Simulation summary

rev-vdW-DF2 run on reaction Ti(CH3CH(CH3)O)* → Ti(CH3C(CH3)O)* + H* on Si/Ti-terminated C54-TiSi2(131) (axes a < b < c) (remark: this method puts whole depositions too far uphill) finished: reaction energy for separately adsorbed reactants and products = 0.39 eV
r2SCAN+rVV10 run on BaO:Mg (rock salt, 2 Mg_Ba in 16 f.u.), one quasi-random cell, stress-free, space group Cm, pseudocubic axes a ≤ b ≤ c (remark: not checked against measurements) finished: cell parameter a = 5.451 angstrom, unit-cell dimension b = 5.451 angstrom, lattice parameter c = 5.476 angstrom, cell volume divided by the number of formula units = 40.66 Å^3, maximum deviation of the cell angles from 90° = 1.0 deg